Simulation summary

According to GFN1-xTB (tight binding), TaWMo2S8 in Pmm2, orthorhombic has a lowest optical phonon frequency at Γ (imaginary shown as negative) of 20.46 1/cm.

At the PET-OMat-S (machine-learned potential) level, ScVW in Imma shows a lowest optical phonon frequency at Γ (imaginary shown as negative) of 72.24 1/cm.